DFT results

- fluorinated monoclinic HfO2(001) surface with 7.6 bridging F atoms per nm², surface Hf atom (bonded to 4 O and 2 F, and to O of the adsorbate; 1.0 Å below the adsorbate-free surface's top heavy atom) beside intact adsorbed RuO4, surface coverage 0.95 nm⁻²: r2SCAN+rVV10 (remark: one of several forms of this termination; the surface is metastable, as it has a lower form) shortest bond length Hf-O 1.94 Å, longest bond length Hf-O 2.22 Å, shortest bond length Hf-F 2.10 Å, longest bond length Hf-F 2.16 Å, bond length Hf-O (to the adsorbate) 2.30 Å